Simulation summary

When SnHgKF6 in P1 is calculated with a learned potential, on a structure that the potential relaxed and DFT didn't, the equilibrium volume V_0 from ML force field relaxation only (no DFT relaxation) is 17.78 Å^3/atom, the E_f (MLIP energy and geometry, not DFT-relaxed) is -2.459 eV per atom and the energy relative to competing phases from a machine-learning potential, on a geometry optimized with the potential but not with DFT is 60 meV/atom.
When Mg6In3AlB8 in P-6m2 is calculated with a learned potential, on a structure that the potential relaxed and DFT didn't, the equilibrium volume V_0 from ML force field relaxation only (no DFT relaxation) is 13.16 Å^3/atom, the E_f (MLIP energy and geometry, not DFT-relaxed) is -0.113 eV per atom and the energy relative to competing phases from a machine-learning potential, on a geometry optimized with the potential but not with DFT is 42 meV/atom.
When NbYC2 in I4_1/amd is calculated with a learned potential, on a structure that the potential relaxed and DFT didn't, the equilibrium volume V_0 from ML force field relaxation only (no DFT relaxation) is 13.04 Å^3/atom, the E_f (MLIP energy and geometry, not DFT-relaxed) is -0.488 eV per atom and the energy relative to competing phases from a machine-learning potential, on a geometry optimized with the potential but not with DFT is 105 meV/atom.
We ran a learned potential, on a structure that the potential relaxed and DFT didn't on BeTa2Si in Amm2 and found that its equilibrium volume V_0 from ML force field relaxation only (no DFT relaxation) is 13.87 Å^3/atom, its E_f (MLIP energy and geometry, not DFT-relaxed) is -0.572 eV per atom and its energy relative to competing phases from a machine-learning potential, on a geometry optimized with the potential but not with DFT is 20 meV/atom.